Within r2SCAN, SnAgY (P63mc, hexagonal) is found to have an electronic DOS at the Fermi energy of 0.13 per eV per atom.
Within r2SCAN, Au2PtRhBa6 (R3, rhombohedral) is found to have an electronic DOS at the Fermi energy of 0.69 per eV per atom.